Calculated properties

SevenNet-l3i5 (machine-learned potential) run on Hf3ZrN4 (space group R-3m) finished: mean atomic volume = 12 Å³/atom
GGA-PBEsol run on Zn3BeS3Se (space group P3m1) finished: mean atomic volume = 19 Å³/atom
r²SCAN run on AuCu3-type Bi3La finished: mean atomic volume = 31 Å³/atom
r²SCAN run on SrCsBr3 (space group Pnma) finished: mean atomic volume = 39 Å³/atom